Calculated properties

Ni2Al3 (P-3m1), N bound to the Al vacancy, lowest-energy Al site, N coordinated by 4 Al, one Ni atom moved from its own sublattice to the Al sublattice / r2SCAN+rVV10 on rescaled r2SCAN geometries (remark: not checked against measurements; the lowest interstitial has a host atom off its site, which may take a high barrier to reach; in the undisturbed crystal it would dissolve less, bind to vacancies more strongly and perhaps move faster; includes the vacancy's move to another kind of site) / binding energy of interstitial N to the vacancy (positive if they attract, without zero-point energy): 0.92 eV / binding energy of interstitial N to the vacancy (positive if they attract, with zero-point energy from r2SCAN): 0.91 eV
V2AlC (P63/mmc), N bound to the Al vacancy, N adjacent to 2 Al and 2 V / r2SCAN meta-GGA (remark: not checked against measurements) / binding energy of interstitial N to the vacancy (positive if they attract, without zero-point energy): 0.21 eV / binding energy of interstitial N to the vacancy (positive if they attract, with zero-point energy): 0.23 eV